With r2SCAN, we obtain for a random solid solution of Sr0.375Ca0.625SiO3 in P-1 a volume of 13 Å^3/atom.